Computed values

## PbSO3(010) slab in P21/m, no. 11, 8.0-Å-thick slab
HSE06@PBE results
theoretical lowest direct bandgap: 3.675 eV